| Formula | Symmetry | Functional | Result |
|---|---|---|---|
| rhombohedral AuInS2 | R-3m | r2SCAN | NN Au–S separation 2.28 angstrom; NN In–S separation 2.63 angstrom |
| tetragonal copper selenophosphate | I-42m | r2SCAN | NN P–Se separation 2.29 angstrom; NN Cu–Se separation 2.38 angstrom |
| tetragonal Cr5Ge3 | I4/mcm | r2SCAN | nearest-neighbour spacing d(Cr–Cr) 2.48 angstrom; nearest-neighbour spacing d(Ge–Ge) 2.48 angstrom; NN Cr–Ge separation 2.56 angstrom |
| monoclinic C5H8O5 | C2 | r2SCAN+rVV10 | NN H–O separation 0.98 angstrom; NN C–H separation 1.08 angstrom; NN C–O separation 1.22 angstrom |
| orthorhombic perovskite iron(II) titanate | - | r2SCAN+U | NN Ti–O separation 1.95 angstrom; NN Fe–O separation 2.06 angstrom |
| Al2TeSe2 | I41md | r2SCAN+rVV10 | NN Al–Se separation 2.41 angstrom; NN Al–Te separation 2.57 angstrom |
| SbSeI | Pnma | r2SCAN+rVV10 | NN Sb–Se separation 2.62 angstrom; NN Sb–I separation 3.14 angstrom |
| Mn2Si(P2O7)2 | C2/c | r2SCAN+U | NN P–O separation 1.48 angstrom; NN Si–O separation 1.60 angstrom; NN Mn–O separation 2.08 angstrom |
| Ruddlesden–Popper Cs2SnI2Cl2 | - | r2SCAN+rVV10 | NN Sn–Cl separation 2.78 angstrom; NN Sn–I separation 3.16 angstrom; NN Cs–Cl separation 3.69 angstrom |
| cubic SrSnF6 | Fm-3m | r2SCAN | NN Sn–F separation 1.97 angstrom; NN Sr–F separation 2.41 angstrom |
| rhombohedral Cu3VTe3S | R3m | r2SCAN | NN V–S separation 2.20 angstrom; NN Cu–S separation 2.28 angstrom; NN V–Te separation 2.55 angstrom |
| tetragonal yttrium dicarbide | I4/mmm | r2SCAN | nearest-neighbour spacing d(C–C) 1.29 angstrom; NN Y–C separation 2.45 angstrom |